Calculated properties

Crystal; Symmetry; Case; Functional; Remark; Result
Mo2TaNbC4; Pmm2; on the lattice of Ti2TaNbC4; DFT-r2SCAN; -; density of states within about 0.2 eV of the Fermi level 0.433 states/eV per atom
HfSi; Cmcm; -; r²SCAN+SOC; -; density of states within about 0.2 eV of the Fermi level 0.229 states/eV per atom
L10 TaIr; -; [100] axis strained by +1.5%, remaining dimensions unchanged; PBEsol+SOC; -; "density of states within about 0.2 eV of the Fermi level 0.776 states/eV per atom; mean Fermi velocity 5.935 10⁵ m/s"
CoGe; Pnma, #62; -3% biaxial strain in (010), no Poisson relaxation; DFT-HSE06; -; "density of states within about 0.2 eV of the Fermi level 0.398 states/eV per atom; energy relative to the unstrained cell 35.25 meV/atom; mean in-plane stress, positive in tension -16.06 GPa"
WPt5; P-62m, #189; [1-100] axis strained by +3%, remaining dimensions unchanged; optB88-vdW; -; "density of states within about 0.2 eV of the Fermi level 1.151 states/eV per atom; energy relative to the unstrained cell 15.54 meV/atom; uniaxial stress, positive in tension 9.770 GPa"
ZrTiPd; P4/nmm, #129; biaxial ε∥ = +1.6%, (001) plane; DFT-HSE06; -; "density of states within about 0.2 eV of the Fermi level 0.525 states/eV per atom; energy relative to the unstrained cell 3.986 meV/atom; mean in-plane stress, positive in tension 2.284 GPa"
Y2SiTe; I41/amd, #141; with the lattice vectors of Y2SiSe; DFT (LDA); -; density of states within about 0.2 eV of the Fermi level 0.217 states/eV per atom
Cd3MgO4; Pmmm, #47; with the lattice vectors of Ca3MgO4; DFT-PBEsol; -; density of states within about 0.2 eV of the Fermi level 0.097 states/eV per atom
MnFe2CuN; P4/mmm, #123; -; PBEsol+SOC; -; "density of states within about 0.2 eV of the Fermi level 0.978 states/eV per atom; largest spin moment on one atom 3.096 μB; largest orbital moment on one atom, in size 0.046 μB"
Co8N; Fm-3m, #225; with the lattice vectors of Mn8N; optB86b-vdW; -; "density of states within about 0.2 eV of the Fermi level 1.253 states/eV per atom; spin polarisation near the Fermi level -76.44 %; largest spin moment on one atom 1.974 μB"
MoPt2; Immm, #71; -1% uniaxial strain parallel to [010]; DFT-r2SCAN; -; "density of states within about 0.2 eV of the Fermi level 0.601 states/eV per atom; mean Fermi velocity 5.381 10⁵ m/s; energy relative to the unstrained cell 1.267 meV/atom; uniaxial stress, positive in tension -2.662 GPa"
ThCr2Si2-type BaRh2As2; I4/mmm; -; DFT-PBEsol; -; "density of states within about 0.2 eV of the Fermi level 0.640 states/eV per atom; Drude plasma energy (mean over directions) 4.143 eV; Drude plasma energy (in the basal plane) 4.088 eV; Drude plasma energy (along c) 4.252 eV; resistivity times mean free path, ρλ (mean over directions) 14.39 10⁻¹⁶ Ω m²; resistivity times mean free path, ρλ (in the basal plane) 14.35 10⁻¹⁶ Ω m²"
ScAg4Al; F-43m, #216; -; DFT-r2SCAN; doubtful; density of states within about 0.2 eV of the Fermi level 0.243 states/eV per atom
SrCaCo4Ge4; Cmmm, #65; -; PBEsol+SOC; -; density of states within about 0.2 eV of the Fermi level 0.479 states/eV per atom
BaNi2Si2; C2/m; -; DFT-HSE06; -; density of states within about 0.2 eV of the Fermi level 0.281 states/eV per atom
BaCaIr2Ge6; Amm2; -; DFT (LDA); -; density of states within about 0.2 eV of the Fermi level 0.364 states/eV per atom
MgY3C; Pm-3m, #221; -; SCAN+rVV10; -; density of states within about 0.2 eV of the Fermi level 1.244 states/eV per atom
CaYSeS; R3m, #160; [0001], [1-100] shear strain component = +2.4%; DFT-HSE06; -; "density of states within about 0.2 eV of the Fermi level 0.306 states/eV per atom; mean Fermi velocity 6.902 10⁵ m/s; energy relative to the unstrained cell 2.518 meV/atom; shear stress 1.471 GPa"
Sc2SbSe; R-3m, #166; -; SCAN; -; "density of states within about 0.2 eV of the Fermi level 0.473 states/eV per atom; mean Fermi velocity 5.024 10⁵ m/s"
Hf2N; Pnnm, #58; -; WC; -; density of states within about 0.2 eV of the Fermi level 0.438 states/eV per atom
AgAuS2; C2/m, #12; -; rVV10; -; "density of states within about 0.2 eV of the Fermi level 0.109 states/eV per atom; shear modulus (Hill average) 12.47 GPa; Young's modulus (Hill average) 33.80 GPa; Poisson's ratio (Hill average) 0.356; longitudinal speed of sound in a polycrystal 2.784 km/s; transverse speed of sound in a polycrystal 1.318 km/s"
BaRhAl4Si2; P4/mmm, #123; -; DFT-HSE06; -; density of states within about 0.2 eV of the Fermi level 0.208 states/eV per atom
Ti2MnB6; R-3m, #166; -; DFT-PBEsol; -; "density of states within about 0.2 eV of the Fermi level 0.468 states/eV per atom; spin polarisation near the Fermi level 42.04 %; shear modulus (Hill average) 215.0 GPa; Young's modulus (Hill average) 499.5 GPa; elastic constant C11 613.6 GPa; elastic constant C12 103.7 GPa"
B8 AlP; -; 4 GPa; DFT-PBEsol; -; "density of states within about 0.2 eV of the Fermi level 0.174 states/eV per atom; mean Fermi velocity 5.782 10⁵ m/s"
TiTaMnNi; F-43m, #216; -; DFT-HSE06; doubtful: a missing or small moment may come from starting with too little spin, or none; "density of states within about 0.2 eV of the Fermi level 0.851 states/eV per atom; mean Fermi velocity 3.457 10⁵ m/s; shear modulus (Hill average) 71.26 GPa; Young's modulus (Hill average) 192.5 GPa; elastic constant C11 289.9 GPa; elastic constant C12 177.3 GPa"
In2AlP2Sb; P3m1, #156; with the lattice vectors of In2GaP2Sb; DFT-r2SCAN; -; density of states within about 0.2 eV of the Fermi level 0.025 states/eV per atom
Ru2CoCu; R-3m, #166; -; DFT-PBEsol; -; "density of states within about 0.2 eV of the Fermi level 1.058 states/eV per atom; mean Fermi velocity 3.759 10⁵ m/s; spin polarisation near the Fermi level 5.40 %; shear modulus (Hill average) 133.2 GPa; Young's modulus (Hill average) 341.8 GPa; elastic constant C11 494.1 GPa"
Ta3Al; Cmcm, #63; -; DFT (LDA); -; density of states within about 0.2 eV of the Fermi level 0.532 states/eV per atom
Sc3ZnAl2; P4/mmm, #123; -; DFT-HSE06; -; density of states within about 0.2 eV of the Fermi level 0.397 states/eV per atom
WPtCu; P4/nmm, #129; biaxial ε∥ = -2%, (110) plane; r²SCAN+D3(BJ)+SOC; -; "density of states within about 0.2 eV of the Fermi level 0.402 states/eV per atom; energy relative to the unstrained cell 10.42 meV/atom; mean in-plane stress, positive in tension -6.189 GPa"
LaInAl3; I4mm, #107; -; DFT-r2SCAN; -; "density of states within about 0.2 eV of the Fermi level 0.500 states/eV per atom; Drude plasma energy (mean over directions) 4.892 eV; Drude plasma energy (in the basal plane) 4.728 eV; Drude plasma energy (along c) 5.206 eV; resistivity times mean free path, ρλ (mean over directions) 13.91 10⁻¹⁶ Ω m²; resistivity times mean free path, ρλ (in the basal plane) 15.68 10⁻¹⁶ Ω m²"
Cu2Ga2Sn; P-3m1, #164; -; DFT-r2SCAN; -; "density of states within about 0.2 eV of the Fermi level 0.331 states/eV per atom; Drude plasma energy (mean over directions) 8.421 eV; Drude plasma energy (in the basal plane) 8.037 eV; Drude plasma energy (along c) 9.141 eV; resistivity times mean free path, ρλ (mean over directions) 8.603 10⁻¹⁶ Ω m²; resistivity times mean free path, ρλ (in the basal plane) 9.411 10⁻¹⁶ Ω m²"